clean Mo(110) surface, C atom (in C4H10Ga; bonded to 3 H and C; C-C 1.52 Å) of reacted GaEt3 (split into C4H10Ga (on Mo) and C2H5 (on Mo)), adsorbed at an areal density of 0.89/nm²
functional: RPBE ΔSCF on r²SCAN+rVV10 geometries
remark: not checked against measurements; other products may be lower
core-level C 1s binding-energy shift (relative to C bonded to 3 H and C in gaseous GaEt3, after adding the adsorbate-free surface's work function): -1.16 eV

amorphous InGaZnO$_4$ with a low mass density of 5.24 g cm⁻³, In atom (bonded to 5 O; 3.72 Å from the defect) at an O vacancy holding two H (charge 0; as two H on metals; the missing O was bonded to 2 Ga and 1 Zn; nearest metals Ga at 1.7 Å, Ga at 1.9 Å, Zn at 3.4 Å, In at 3.9 Å and Ga at 4.1 Å)
functional: r²SCAN
remark: such values missed their lab check, which had only other elements; a learned potential made the glass
quadrupole coupling C_Q of ¹¹⁵In: 143 MHz
field-gradient asymmetry η: 0.19

fcc Ag Σ99 [1$\bar{1}$0](771) symmetric tilt grain boundary
functional: PBEsol
remark: the same calculation in r2SCAN missed its lab check; a lower structure may exist; may depend on the cell's size
grain boundary energy: 0.433 J/m²

normal Hf-O bond near the interface of a-HfO$_2$ on a-In$_2$O$_3$, 1.5 Å into the amorphous HfO2 from interface 2, total charge 0, reaction: among the atoms of Hf-O + H2, a step that breaks In-O, In-O, In-O, In-O, In-O, O-Hf and H-H and forms In-O, In-O, In-O, In-O, In-O, In-O, In-O, O-H and O-H
functional: r²SCAN
remark: one path at one site in one model; a more direct path may be much lower; an end point may not be fully relaxed; may include a change elsewhere in the stack; more than one step, with one saddle converged; not checked against measurements
forward barrier: 0.98 eV

amorphous In-Ga-Zn oxide (In:Ga:Zn = 3:2:1), O atom (bonded to 2 In and 1 Zn; 2.77 Å from the defect) at an O vacancy holding one H (charge -1; as H on metal; the missing O was bonded to 3 In and 1 Ga; nearest metals Ga at 2.0 Å, In at 2.3 Å, In at 2.3 Å, In at 2.8 Å and Zn at 3.5 Å)
functional: HSE06 on r²SCAN geometries
remark: such values missed their lab check; a learned potential made the glass; it may ionize in a larger cell; metals trap two of the electrons, and in HSE06 such forms are almost never as stable as charge +1; includes a lasting rearrangement of the glass
quadrupole coupling C_Q of ¹⁷O: 5.58 MHz

gas-phase addition pathway from CrO$_2$Cl$_2$ + NH$_3$ to CrO(NH$_2$)(OH)Cl$_2$
functional: PW6B95-D3(BJ)//ωB97X-D3(BJ)
remark: not checked against measurements; a species has a lower, rearranged form
reaction enthalpy at 298 K: 80.8 kJ/mol

reaction RhH(PF3)4(g) + SiH3N(CH3)2(g) → RhSi(s) + 4 PF3(g) + CH3NCH2(g) + 5/2 H2(g)
functional: CCSD(T) with measured sublimation enthalpies and rev-vdW-DF2's formation energy of the solid
reaction enthalpy at 298 K: 1.38 eV

Ru(0001) surface with a 1/4 ML p(2×2) oxygen adlayer in hcp hollow sites, C atom (bonded to 3 H and Si; C-Si 1.86 Å; one of 4 alike) of intact adsorbed SiMe3(NHSiMe3), adsorbed at an areal density of 0.99/nm²
functional: RPBE ΔSCF on r²SCAN+rVV10 geometries
remark: its lab check passed, but had no case like this; the hole is probably overscreened in this small cell
core-level C 1s binding energy (from the Fermi level, calibrated to one measured line): 284.22 eV

cleavage of SiCl$_2$CH$_3$* into CH$_3$* and SiCl$_2$* on PtSi(011) terminated by Si (axis convention b < a < c)
functional: r²SCAN+rVV10//rev-vdW-DF2
remark: not checked against measurements
reaction energy (each species adsorbed separately): -0.24 eV

OH-terminated amorphous SiO$_2$ (4.1 OH nm⁻²), etch step (*O)3SiF + H2O(g) + H2O(g) → (*O)2SiF(OH) + *OH + H2O(g) (H2O breaking the Si-O back bond, with a second H2O as the proton's relay), at the silicon atom that originally has one 1.58 Å Si-F bond and 1.60, 1.61 and 1.63 Å Si-O bonds, losing the 1.61 Å bond, 1.45 nm² per cell
functional: rev-vdW-DF2//r²SCAN+rVV10
remark: not checked against measurements; one patch of a glass that a learned potential made; one site of one small amorphous model; the reference surface relaxed to a lower form; the surface is metastable, as it has a lower form
co-adsorption energy of both molecules before reaction (negative if bound): -1.17 eV

clean InN(0001)-(2×2) surface with In adatoms, reaction H2O(g) → OH* + H* (dissociative adsorption; OH goes to the In rest atom and H to the In adatom) at an adatom and the nearest rest atom (bare In and bare In), slab model with a 1.30 nm² lateral cell
functional: r²SCAN+rVV10
Bader charge of the reacting O atom at the transition state: -1.17 e
Bader charge of the reacting H atom at the transition state: -0.07 e

AlN(10$\bar{1}$0) slab with a single H adsorbed on every top-layer N and a single NH$_2$ on every top-layer Al, band of the wag of CH2 bonded to C and N (2 modes per cell) at the reacting site after the step N-H* + Hf(NEtMe)4 → N-Hf(NEtMe)3* + HNEtMe, computational cell 0.9 nm² in area
functional: PBEsol
remark: not checked against measurements; the product may have lower forms
infrared intensity (per cell, field normal to the surface): 0.2 km/mol